{"compound": "α-cristobalite SiO2(101) with 4.9 single silanols per nm²", "system": "etch step (*O)SnF3 + HF(g) → *OH + SnF4(g) (HF breaking the last Sn-O back bond; once the site has reacted with 2 HF; Sn in place of the reacting Si atom; the site also has a dative bond to *OH), 1.63 nm² cell", "method": "r²SCAN+rVV10", "shift in the out-of-plane dipole per cell relative to the pre-step surface (positive toward vacuum, after reaction and loss of any volatile product) [e Å]": 0.83}